Calculated properties

## acetylacetonate complex Ir(acac)(CO)$_{2}$* splitting into Ir(acac)(CO)* and CO* on Ir(111) precovered to 23.0 B per nm², 1.61 nm² cell, acac: acetylacetonate
optB88-vdW//rev-vdW-DF2 results
remark: the same calculation in rev-vdW-DF2 missed its lab check on clean surfaces' barriers; the layer has a lower arrangement that the search missed; the barrier may be far too high, as the path may not begin at the reactant's lowest pose; the surface itself rearranges; the search may have missed a lower arrangement of the layer
activation energy from the adsorbed reactant: 0.64 eV
apparent activation energy relative to the gas-phase reactant: -1.91 eV

## H$_{2}$* dissociation to 2 H* on CO/Ru(0001) at a coverage of 5.9 CO/nm², supercell area of 1.02 nm²
r2SCAN+rVV10//rev-vdW-DF2 results
remark: the same calculation in rev-vdW-DF2 missed its lab check on clean surfaces' barriers
activation energy from the adsorbed reactant: 0.03 eV
E$_{a}$,rev (from separately adsorbed products): 0.75 eV
apparent activation energy relative to the gas-phase reactant: -0.59 eV
ΔE$_{a}$,app (covered − clean), with gas-phase reference states: 0.08 eV

## reaction Rh(hfac)(CO)2* → Rh(hfac)(CO)* + CO* on Rh(111) precovered with 5.7 CO per nm², 1.57 nm² cell, hfac: hexafluoroacetylacetonate
rev-vdW-DF2 results
remark: this method missed its lab check on clean surfaces' barriers
activation energy from the adsorbed reactant: 0.27 eV
apparent activation energy relative to the gas-phase reactant: -2.20 eV
ΔE$_{a}$,app (covered − clean), with gas-phase reference states: 0.78 eV

## *MoO$_{2}$I$_{2}$ → *MoOI$_{2}$ + *O on Mo(110) predosed with zinc to 14.3 atoms nm⁻², supercell area of 1.12 nm²
RPBE//rev-vdW-DF2 results
remark: an adsorbed state may be short-lived; it may split as it lands; DFT didn't follow the whole path
activation energy from the adsorbed reactant: 1.04 eV

## surface reaction CH$_{2}$C(O)CHCC_ads → CHC(O)CHCC_ads + H_ads on RuAl(110), Al/Ru termination
RPBE//rev-vdW-DF2 results
activation energy from the adsorbed reactant: 0.85 eV

## elementary step SiHCH$_{2}$CHCH$_{2}$* → CH$_{2}$CHCH$_{2}$* + SiH* over (Ni,Si)-terminated NiSi(010) indexed with b < a < c
r2SCAN+rVV10//rev-vdW-DF2 results
remark: the same calculation in rev-vdW-DF2 missed its lab check
activation energy from the adsorbed reactant: 1.00 eV

## the reaction SiH3CH3* → SiH2CH3* + H* on Si-terminated tetragonal MoSi2(112) precovered with 1.8 C6H6 per nm², 1.65 nm² cell
RPBE//rev-vdW-DF2 results
remark: the reactant is unbound in this method, so this means little
activation energy from the adsorbed reactant: 0.74 eV